First-principles data

formula, space group, functional, result
Ba3SiTe5, P4/ncc, SCAN, magnetization M 0.00 Bohr magnetons per atom
Sr4As2S, I-42d, r2SCAN meta-GGA, volume 29.3 Å3/atom
MgAl6GeP8, Pm, r2SCAN meta-GGA, modulus of rigidity (G) 45 GPa; Young's modulus E 116 GPa
Sc2HfPd2Sn, I41/amd, r2SCAN meta-GGA, volume 19.7 Å3/atom
Ca2Hg5In, Amm2, r2SCAN+rVV10, density 10.33 g/cm3; energy relative to the most stable decomposition products 13 meV per atom; cohesive energy E_c 1.79 eV atom⁻¹; DOS at E_F 0.39 per eV per atom
SmPd6Ge4, P-6m2, r2SCAN meta-GGA, volume 16.5 Å3/atom
O3-LiCrO2, -, r2SCAN+U, formation enthalpy -2.41 eV atom⁻¹
V3ReC3, I-43m, r2SCAN meta-GGA, volume 9.9 Å3/atom